Ba₃K (space group P6₃/mmc)
functional: DFT (LDA)
D(E) averaged from about 0.4 eV below to about 0.4 eV above E_F: 1.535 states/eV per atom

iridium(IV) oxide(100) surface (space group P4₂/mnm), 9.0 Å film
functional: DFT-PBE
remark: doubtful: it includes the strain energy of another functional's geometry
γ_surf: 1.92 J/m2